According to HSE06, a nearest-neighbor V_Al–V_N pair in AlN (charge -1, spin 1/2, about Cs symmetry, nucleus: Al with 4 N at 1.87 to 1.93 Å, 5.05 Å from the atom with the most spin, mean of 2 alike) has a ²⁷Al quadrupolar coupling constant of 5.24 MHz, an asymmetry parameter η of 0.38, a spin-up minus spin-down electron count in the atom's Voronoi cell of 0.004 electrons, a s-projected spin magnetization within the atom's PAW sphere of 0.001 electrons, a p-projected spin magnetization within the atom's PAW sphere of 0.001 electrons and a d-projected spin magnetization within the atom's PAW sphere of 0.001 electrons. At the r²SCAN on HSE06 geometries level, a nearest-neighbor V_Al–H_i pair in sapphire (Al2O3) (charge 0, spin 1, about C1 symmetry, nucleus: Al with 6 O at 1.82 to 1.99 Å, 4.91 Å from the atom with the most spin) (remark: the ground state is unsure) shows a ²⁷Al quadrupolar coupling constant of 3.13 MHz and a spin-up minus spin-down electron count in the atom's Voronoi cell of -0.005 electrons.